Computed values

- rhombohedral Sc2ZnO4 [R3m, #160]: RS-DDH computed max. energy gap near EF 5.887 eV, computed E_gap (HOMO-LUMO) 5.887 eV
- tetragonal Cs2MoCl4I2 [I4/mmm, #139], V_Cs^0, cell size N_atoms = 36: r²SCAN total magnetic moment per cell 7 μB, largest on-site spin moment 1.350 μB
- orthorhombic Ba4Ag3Ga [Pmm2, #25], V_Ba^0 (next to 6 Ag and 1 Ga), cell size N_atoms = 32: vdW-DF-C09 N(E) within ~0.4 eV of EF 0.734 states/eV per atom
- monoclinic Sn2Zr3Se8 (110) [C2/m, #12], d_slab = 20.0 Å: HISS computed VBM–CBM gap 1.5 eV
- monoclinic K2Li2RhO4 [C2/m, #12], Se_O (3-fold site), substituted fraction x = 1/16: r²SCAN total magnetic moment per cell 4 μB, largest on-site spin moment 0.603 μB
- tetragonal Cd2HgZnS4 [I-4, #82], V_Hg^0, 32-atom cell, μi = μi(pure element): r2SCAN+D4 formation energy 3.3 eV
- tetragonal Sc2Cu2Sn (101) [P4/mbm, #127], d_slab = 9.3 Å: HSE computed VBM–CBM gap 0.0 eV
- NbPtGe [P21/m]: GGA-PBEsol minimum optical phonon frequency ω_min at the Γ point (imaginary modes negative) 54.09 cm⁻¹